Computed values

TaN2H (R3m)
functional: r²SCAN+rVV10
compression modulus: 98 GPa

CuSi2N3 (Cmc21)
functional: a fit to the RPA's screening (on r²SCAN's bands)
screening wave vector: 1.47 Å⁻¹

TiW2Al (Fm-3m)
functional: DFT (PBEsol)
formation energy: 0.2 eV atom⁻¹

MgIn2GeN4 (I-42m)
functional: DFT (r2SCAN)
formation energy: -0.4 eV atom⁻¹

Ta7Nb12N20 (R-3m)
functional: DFT (r2SCAN)
G-modulus: 204 GPa
elastic modulus (E): 507 GPa

LiNbO2 (lithium niobite) (Cm)
functional: hybrid DFT (HSE06)
calculated energy gap: 1.4 eV

Sr32Ge8N31Cl (P1)
functional: r²SCANh
calculated energy gap: 1.2 eV

Ti8GeSi7 (P-1), (1 -1 1) face
functional: DFT (r2SCAN)
surface energy σ: 1.5 J/m²

Cs2CaMgF6 (Pm-3m), (3 1 0) face
functional: r²SCAN+rVV10
surface energy σ: 0.7 J/m²

Y11HfGe6Se6 (C2)
functional: hybrid DFT (HSE06)
calculated energy gap: 0.0 eV

La4Zn3Sb8 (I-42m)
functional: r²SCAN+rVV10
magnetization M: 0.0 μB/atom

scheelite scandium vanadate, ion: H, by: interstitial, directions: 3
functional: r²SCAN+U (on a learned potential's structures, which DFT didn't relax again where its forces were small, with any size correction from that potential's own relaxations)
remark: here with no correction for the supercell's size
E_m (H_i, 3D): 0.58 eV

Hf15ReC16 (Im-3m)
functional: DFT (r2SCAN)
largest local moment: 0.32 μ_B
μ_0M_s: 0.00 T
magnitude of the spin polarization at the Fermi level: 0.00 %
ferromagnetic stabilization energy relative to the lowest competing magnetic order: -9 meV per magnetic atom

HgBe4S5 (I-4)
functional: r²SCAN+rVV10
crystal density: 4.10 g/cm³
decomposition energy (negative if stable): 46 meV per atom
cohesive energy of the solid: 4.16 eV atom⁻¹

Cu6Cd6Al5SnS18 (Pm), NM calculation
functional: r²SCANh
crystal density: 4.17 g/cm³

Mo2TcSi (P42/mmc)
functional: r²SCAN+rVV10
formation energy: -0.3 eV atom⁻¹

Sr2Mg3Se5 (R-3m)
functional: DD-RSH-CAM with spin-orbit coupling
calculated energy gap: 3.5 eV

BaSnAs2 (I4/mcm)
functional: r²SCAN+rVV10
compression modulus: 45 GPa

Nd6O7Se2 (P-3m1), (01-13) face
functional: DFT (r2SCAN)
surface energy σ: 0.7 J/m²

Pt2Zn (Pmma), (0 0 1) face
functional: DFT (PBEsol)
surface energy σ: 1.7 J/m²

Cd3TeSe2 (P3m1)
functional: the study of doping limits (r²SCAN+rVV10, against HSE06's band edges)
p-type doping limit above the VBM: -0.35 eV
CBM energy minus n-type Fermi-level pinning energy: -0.73 eV

RbCdBO3 (P213)
functional: r²SCAN+rVV10
magnetization M: 0.0 μB/atom

GaAlSbAs (R3m)
functional: r²SCAN+rVV10
mean atomic volume: 26 Å^3/atom

CuAl5O8 (P4332)
functional: DFT (r2SCAN)
formation energy: -2.9 eV atom⁻¹